Task: estimate the PBEsol result for MoSi2-type FeAl2 in I4/mmm.
Answer: theoretical VBM–CBM gap 0.0 eV

Q: What does rSCAN give for tetragonal BaO3Ti?
A: The theoretical VBM–CBM gap is 2.4 eV.
In the lab, BaO3Ti (P4mm) shows a band gap of 3.05 eV (approximate value).

Task: estimate the PBE0 result for Ga2AlP2Sb in P3m1.
Answer: theoretical VBM–CBM gap 1.1 eV

Q: What does PBEsol give for AlPd3 in Pm-3m?
A: The theoretical VBM–CBM gap is 0.0 eV.

Task: estimate the HSE06@PBE result for HfO4Si in P-3m1.
Answer: theoretical VBM–CBM gap 5.5 eV
In the lab, HfO4Si (amorphous) shows a band gap of 6.0 eV.

Task: estimate the HSE06@PBE result for a two-dimensional (2D) nanosheet of BiS3Sb (+0.8% biaxial strain in its plane).
Answer: theoretical VBM–CBM gap 1.3 eV

Task: estimate the RPBE result for C4Ge2Pb3Si3 in P3m1 (at 20 GPa).
Answer: theoretical VBM–CBM gap 0.0 eV

Task: estimate the SCAN result for GeHf5N8 in Pm.
Answer: theoretical VBM–CBM gap 1.7 eV

Task: estimate the PBEsol result for BaCuF4 in Cmc21 (+2% uniaxial strain along [100], other dimensions held).
Answer: theoretical VBM–CBM gap 0.0 eV

Q: What does PBE0@PBE give for Mg6S4SeTe in P3 (-3.6% biaxial strain in the (0001) plane, other dimensions held)?
A: The theoretical VBM–CBM gap is 4.5 eV.

Q: What does GW (G₀W₀@PBE) give for ordered Si0.875Ge0.125 in P-43m (+2.4% biaxial strain in the (001) plane, other dimensions held)?
A: The theoretical VBM–CBM gap is 0.8 eV.

Task: estimate the PBE+D3(BJ) result for FK in Fm-3m (+1% uniaxial strain along [111]).
Answer: theoretical VBM–CBM gap 6.1 eV
Experimentally, unstrained FK (rock salt, Fm-3m) has a band gap of 10.8 eV (mostly low-temperature values).